formula  symmetry  case  theory  remark  result
La4Au3Ag  Pm, monoclinic  -  DFT (r2SCAN)  -  cell length a 5.937 Å; cell parameter along the b axis 4.896 Å; unit-cell edge length c 7.665 Å
Y5Zr3N8  R-3m, rhombohedral  neutral missing yttrium atom (v_{Y}) (site 2 of 3), calculated in a cell of 32 atoms  HISS  -  electronic DOS in a window of about ±0.4 eV centered on the Fermi energy 0.116 states/eV per atom
Na3SbCo2O6  C2/m, monoclinic  -  hybrid DFT (HSE06)  doubtful: the result may owe much to the strain of another method's geometry  calculated band gap 3.20 eV
MgSc2Co  P4/mmm, tetragonal  -  DFT (PBEsol)  -  cell length a 3.088 Å; unit-cell edge length c 7.973 Å; density 3.781 g/cm^3; average nearest-neighbour interatomic distance 2.764 Å; closest atom–atom distance 2.656 Å
PdTl2Br6  Fm-3m  -  DFT-LDA  -  V/N 26.8 Å³/atom
Ni2AgCu5  Pmm2, orthorhombic  -  SevenNet-0 (machine-learned potential)  without LO-TO splitting  highest phonon wavenumber at q = 0 (without LO–TO splitting) 254 cm^-1
Sc3NiAu2  P4/mmm, tetragonal  platinum substituting for gold (Pt_{Au}), 1/8 substitution  hybrid DFT (HSE06)  -  electronic DOS in a window of about ±0.4 eV centered on the Fermi energy 0.507 states/eV per atom
Hf2PtS2Te2Se2  Cm, monoclinic  -  PET-OMat-S (machine-learned potential)  doubtful: it includes the strain energy of another functional's geometry  ΔH_mix relative to Hf2PtS2Se4 (Cm) and Hf2PtS2Te4 (Cm) 36.71 meV atom⁻¹
Ga2AlN2P  P63mc, hexagonal  antimony substituting for phosphorus (Sb_{P}), 1/6 substitution  DFT (r2SCAN)  -  electronic DOS in a window of about ±0.4 eV centered on the Fermi energy 0.065 states/eV per atom
(100)-oriented Sr2CoPtO6 surface  I4/m, tetragonal  slab thickness = 10.5 Å  DFT (PBEsol)  -  average nearest-neighbour interatomic distance 2.000 Å; film thickness measured between the outermost atomic centers 10.04 Å; closest atom–atom distance 1.662 Å
BaMgIn3  -  slab cut parallel to the (100) plane, film thickness ~7 Å  DFT (r2SCAN)  -  electron work function 3.65 eV
Sn6Te4Se  C2  -  PET-OMAD-S (machine-learned potential)  -  ΔH_f -0.21 eV/atom
In3Al2P5  C2/m  -  DFT (PBEsol)  without LO-TO splitting  highest phonon wavenumber at q = 0 (without LO–TO splitting) 283 cm^-1
SnSi5Ge6  P2, monoclinic  antimony substituting for germanium (Sb_{Ge}) (next to 3 Si and 1 Sn), 1/12 substitution  SCAN  doubtful: it includes the strain energy of another functional's geometry  energy of substitution 1.09 eV
(110)-oriented RbSb2 surface  C2/m, monoclinic  slab thickness = 15.9 Å  DFT-LDA  -  electron work function 4.04 eV
RhPt6Au  P4/mmm, tetragonal  mercury substituting for gold (Hg_{Au}), 1/4 substitution  DFT (PBEsol)  -  electronic DOS in a window of about ±0.4 eV centered on the Fermi energy 1.419 states/eV per atom